vdW-DF-cx predicts that SrWF6 (Fm-3m) (started as I4/m) has a relative total energy (P312 phase taken as zero) of 52.92 meV atom⁻¹.